Computed values

Formula  Symmetry  Functional  Formation energy per atom [eV per atom]
trigonal Cd2Zn2SSe3  P3m1, trigonal  HSE06  -0.81